Computed values

When Au2AgPd2Zn2 in C2/m is calculated with TM, the volume per atom is 15.3 A^3/atom.